Calculated properties

Q: What does rev-vdW-DF2 on r2SCAN+rVV10 geometries give for one O2 molecule on free-standing monolayer 1H-WSe2 with two Se vacancies, one in each face and as close as they can be (in its physisorption well) (remark: the molecule can also react with the sheet)?
A: The net spin moment is 2 Bohr magnetons.

Q: What does HSE06 give for an O vacancy with added S near the interface of amorphous Al2O3 on amorphous InGaZn4O7 (0.1 Å into the amorphous Al2O3 from interface 1) (remark: one site in one model)?
A: The total spin magnetization in charge state +1 is 1 Bohr magnetons, the shortest bond length of the S atom, to Zn, charge state +1 is 2.276 angstrom, the partial charge of the sulfur atom from intrinsic atomic orbitals, charge state +1 is -0.43 e and the maximum on-site spin moment from Hirshfeld partitioning, on S, charge state +1 is 0.65 Bohr magnetons.

Q: What does HSE06 give for interstitial hydrogen near the interfaces of SiO2 on the polar basal faces of 4H-SiC (0.3 Å into the amorphous SiO2 from interface 2, the C face, (000-1), of 4H-SiC against SiO2, bonded to 1 C + 1 Si at charge +1, bonded to 1 Si at charge -1) (remark: one site in one model; its depth differs with its charge)?
A: The total spin magnetization in charge state -1 is 0.00 Bohr magnetons, the shortest bond length of the H atom, to Si, charge state -1 is 1.461 angstrom and the partial charge of the hydrogen atom from intrinsic atomic orbitals, charge state -1 is -0.18 e.

Q: What does HSE06 give for Fe_Hf defect in a free-standing 1T-HfS2 monolayer (remark: such sites, shapes and spins missed their lab check)?
A: The N_↑ − N_↓ (q = -2) is 4 Bohr magnetons, the minimum Fe–S distance for defect charge -2 is 2.55 angstrom and the Bader charge of Fe for the defect in charge state -2 is 1.19 e.

Task: estimate the HSE06 result for Na adatom on a freestanding 1T-phase PtSe2 monolayer (remark: such sites, shapes and spins missed their lab check).
Answer: N_↑ − N_↓ (q = +1) 0.0 Bohr magnetons, minimum Na–Se distance for defect charge +1 2.99 angstrom, vertical distance of Na above the outermost atomic plane, charge +1 2.09 angstrom, Bader charge of Na for the defect in charge state +1 0.90 e, N_↑ − N_↓ (q = 0) 1 Bohr magnetons and minimum Na–Se distance for defect charge 0 2.93 angstrom

Task: estimate the HSE06 result for interstitial vanadium inside the layer in free-standing monolayer 2H-MoTe2 (remark: the spin is unsure; such sites, shapes and spins missed their lab check).
Answer: N_↑ − N_↓ (q = -1) 2 Bohr magnetons

Task: estimate the HSE06 result for Ta on Mo's site beside an adatom of H in free-standing monolayer 2H-MoS2 (remark: the same atoms are lower as another defect; such sites, shapes and spins missed their lab check).
Answer: N_↑ − N_↓ (q = 0) 0.0 Bohr magnetons, minimum Ta–S distance for defect charge 0 2.42 angstrom, Bader charge of Ta for the defect in charge state 0 1.85 e, minimum H–S distance for defect charge 0 1.35 angstrom, vertical distance of H above the outermost atomic plane, charge 0 1.26 angstrom and Bader charge of H for the defect in charge state 0 0.09 e

Q: What does HSE06 give for interstitial H near the interface of ZrO2/SiO2 on Si(001) (6.5 Å into the Si from interface 1, the upper (001) face of Si against SiO2, bonded to 2 Si at charge +1, bonded to 1 Si at charge -1) (remark: one site in one model; its depth differs with its charge)?
A: The total spin magnetization in charge state +1 is 0.00 Bohr magnetons, the shortest bond length of the H atom, to Si, charge state +1 is 1.596 angstrom and the partial charge of the hydrogen atom from intrinsic atomic orbitals, charge state +1 is -0.13 e.

Q: What does HSE06 give for a regular Si atom (as a self-trapping site) near the interface of monoclinic HfO2(001) on amorphous SiO2 (0.6 Å into the amorphous SiO2 from interface 1, at a site bonded to 4 O) (remark: one site in one model)?
A: The total spin magnetization in charge state -2 is 0.00 Bohr magnetons.

Q: What does RPBE-D3(0) on r2SCAN+rVV10 geometries give for free-standing monolayer h-BN with a single B vacancy (in a periodic sheet of 71 atoms)?
A: The net spin moment is 1 Bohr magnetons, the size of the largest atomic moment that opposes the main one (in its PAW sphere) is 0.42 μB and the size of the largest atomic moment (in its PAW sphere) is 0.53 μB.

Q: What does HSE06 give for Cl replacing one S atom in isolated 1L puckered SnS (remark: such sites, shapes and spins missed their lab check)?
A: The N_↑ − N_↓ (q = -1) is 0.0 Bohr magnetons, the minimum Cl–Sn distance for defect charge -1 is 2.58 angstrom, the Bader charge of Cl for the defect in charge state -1 is -0.70 e, the N_↑ − N_↓ (q = -2) is 1 Bohr magnetons, the minimum Cl–Sn distance for defect charge -2 is 2.52 angstrom and the Bader charge of Cl for the defect in charge state -2 is -0.70 e.

Q: What does HSE06 give for V_N near the interface of coherently strained Al0.25Ga0.75N on GaN(0001) (6.0 Å into the Al0.25Ga0.75N from interface 1, the Ga face, (0001), of GaN against Al0.25Ga0.75N, at a site bonded to 1 Al + 3 Ga) (remark: one site in one model)?
A: The total spin magnetization in charge state +2 is 1 Bohr magnetons, the R_min(Ga-Ga) across the vacancy (charge +2) is 3.48 angstrom and the maximum on-site spin moment from Hirshfeld partitioning, on Ga, charge state +2 is 0.15 Bohr magnetons.